First-principles data

When Hf4Sn2SiGeO16 in P-4m2 is calculated with PBEsol (remark: doubtful: the cell and its end members may not have kept one structure), the enthalpy of mixing ΔH_mix from the I-4m2 end members Hf2SnSiO8 and Hf2SnGeO8 is 1.035 meV per atom.